MACE-MPA-0 (machine-learned potential) predicts that B1 ZnSe (remark: doubtful: it includes the strain energy of another functional's geometry) has an energy of formation of -0.42 eV per atom. As measured, ZnSe (F-43m) has a formation enthalpy of -163 kJ/mol (298 K). DFT (LDA) predicts that tetragonal Zn₂NF (I4₁/amd) (remark: doubtful: it includes the strain energy of another functional's geometry) has an energy of formation of -0.95 eV per atom. r2SCAN+D3(BJ) gives trigonal hafnium zirconium selenide HfZr₂Se₆ (P3̄1c) an energy of formation of -1.57 eV per atom. HSE06+D3(BJ) predicts that rhombohedral Sc₂GeCl₂ (R3̄m) (remark: doubtful) has a theoretical band gap of 0.21 eV.